First-principles data

compound & symmetry & theory & result \\
\hline
Zn$_{2}$Au$_{3}$Sr & P6/mmm & DFT-r2SCAN & minimum Au–Zn interatomic distance 2.64 Å; minimum Sr–Zn interatomic distance 3.39 Å \\
Pb$_{2}$K$_{2}$SeS$_{2}$ & C2/m & r²SCAN+rVV10 & minimum Pb–S interatomic distance 2.64 Å; minimum Pb–Se interatomic distance 2.94 Å; minimum K–Se interatomic distance 3.19 Å \\
Ga$_{2}$BaSi$_{2}$O$_{8}$ & P2$_{1}$/c & DFT-r2SCAN & minimum Si–O interatomic distance 1.61 Å; minimum Ga–O interatomic distance 1.80 Å; minimum Ba–O interatomic distance 2.73 Å \\
InHf$_{2}$ScC & P4/mmm & DFT-r2SCAN & minimum Hf–C interatomic distance 2.25 Å; minimum Sc–C interatomic distance 2.26 Å; minimum Sc–In interatomic distance 3.18 Å \\
V6IrAs & Pm-3 & DFT-r2SCAN & V–V nearest-neighbor distance 2.36 Å; minimum V–As interatomic distance 2.65 Å; minimum V–Ir interatomic distance 2.65 Å \\
PtPdFe$_{2}$ & P4/mmm & DFT-r2SCAN & minimum Fe–Pd interatomic distance 2.68 Å; minimum Fe–Pt interatomic distance 2.68 Å \\
CrCsSe$_{3}$ & P-1 & r²SCAN+rVV10 & minimum Cr–Se interatomic distance 2.34 Å; minimum Cs–Se interatomic distance 3.56 Å \\
Ni$_{7}$Ge$_{4}$ & P-6m2 & DFT-r2SCAN & minimum Ni–Ge interatomic distance 2.27 Å; Ni–Ni nearest-neighbor distance 2.40 Å \\
Np2Tc3Si4 & P21/c & DFT-r2SCAN & minimum Tc–Si interatomic distance 2.42 Å; minimum Np–Si interatomic distance 2.93 Å \\
Li2Pd3Ge & P-3m1 & DFT-r2SCAN & minimum Li–Pd interatomic distance 2.55 Å; minimum Pd–Ge interatomic distance 2.56 Å \\
Zr4TiN5 & I4/m & DFT-r2SCAN & minimum Ti–N interatomic distance 2.23 Å; minimum Zr–N interatomic distance 2.25 Å \\
TcKRbCl$_{6}$ & P-31c & r²SCAN+rVV10 & minimum Tc–Cl interatomic distance 2.36 Å; minimum K–Cl interatomic distance 3.12 Å; minimum Rb–Cl interatomic distance 3.23 Å \\
RuTl$_{2}$LiCl$_{6}$ & P-3m1 & r²SCAN+rVV10 & minimum Ru–Cl interatomic distance 2.37 Å; minimum Li–Cl interatomic distance 2.49 Å; minimum Tl–Cl interatomic distance 3.31 Å \\
Pt$_{3}$Mg$_{2}$Ba & P6/mmm & DFT-r2SCAN & minimum Mg–Pt interatomic distance 2.67 Å; minimum Ba–Mg interatomic distance 3.35 Å \\
VMo2Cr & F-43m & DFT-r2SCAN & Mo–Mo nearest-neighbor distance 2.65 Å; minimum V–Cr interatomic distance 2.65 Å; minimum V–Mo interatomic distance 2.65 Å \\
Ir$_{3}$CaBa$_{4}$O$_{12}$ & C2/m & DFT-r2SCAN & minimum Ir–O interatomic distance 1.91 Å; minimum Ca–O interatomic distance 2.24 Å; minimum Ba–O interatomic distance 2.78 Å \\
MnF$_{6}$ & P-1 & r²SCAN+U+rVV10 & minimum Mn–F interatomic distance 1.72 Å \\
PtRh & P4/mmm & DFT-r2SCAN & minimum Rh–Pt interatomic distance 2.74 Å \\
BeGdRbF$_{6}$ & P2$_{1}$/m & DFT-r2SCAN & minimum Be–F interatomic distance 1.53 Å; minimum Gd–F interatomic distance 2.30 Å; minimum Rb–F interatomic distance 2.84 Å \\
Ba3PdSb2 & Pnma & r²SCAN+rVV10 & minimum Pd–Sb interatomic distance 2.87 Å; minimum Ba–Pd interatomic distance 3.27 Å \\
NbS$_{2}$ & P6$_{3}$mc & r²SCAN+rVV10 & minimum Nb–S interatomic distance 2.48 Å \\
BaPu2Se4 & Cmcm & r²SCAN+rVV10 & minimum Pu–Se interatomic distance 2.83 Å; minimum Ba–Se interatomic distance 3.18 Å \\
PaBa$_{2}$N$_{3}$ & C2/m & DFT-r2SCAN & minimum Pa–N interatomic distance 2.33 Å; minimum Ba–N interatomic distance 2.66 Å \\
Zn$_{6}$CuPt & R-3m & DFT-r2SCAN & minimum Cu–Zn interatomic distance 2.54 Å; Zn–Zn nearest-neighbor distance 2.57 Å; minimum Pt–Zn interatomic distance 2.63 Å \\
NiCrV$_{2}$ & P4/mmm & DFT-r2SCAN & minimum V–Cr interatomic distance 2.53 Å; minimum V–Ni interatomic distance 2.53 Å \\
AlSc$_{6}$Sb$_{2}$ & P-62m & DFT-r2SCAN & minimum Sc–Al interatomic distance 2.79 Å; minimum Sc–Sb interatomic distance 2.94 Å \\
MoPt14Zn & P4/mmm & DFT-r2SCAN & minimum Mo–Pt interatomic distance 2.73 Å; Pt–Pt nearest-neighbor distance 2.74 Å; minimum Pt–Zn interatomic distance 2.75 Å \\
Ga$_{2}$SrGe$_{2}$ & P-3m1 & DFT-r2SCAN & minimum Ga–Ge interatomic distance 2.54 Å; minimum Sr–Ge interatomic distance 3.19 Å \\
MnWP$_{2}$ & P6$_{3}$/mmc & DFT-r2SCAN & minimum Mn–P interatomic distance 2.38 Å; minimum W–P interatomic distance 2.46 Å \\
Ti8CuSb2 & C2/m & DFT-r2SCAN & minimum Ti–Cu interatomic distance 2.61 Å; Ti–Ti nearest-neighbor distance 2.69 Å; minimum Ti–Sb interatomic distance 2.82 Å \\
Y3Mg3Zn8 & Immm & DFT-r2SCAN & Zn–Zn nearest-neighbor distance 2.47 Å; minimum Mg–Zn interatomic distance 2.64 Å; minimum Y–Zn interatomic distance 3.04 Å \\
Rb3Pb2USe6 & C2/m & r²SCAN+rVV10 & minimum U–Se interatomic distance 2.78 Å; minimum Pb–Se interatomic distance 3.07 Å; minimum Rb–Se interatomic distance 3.36 Å \\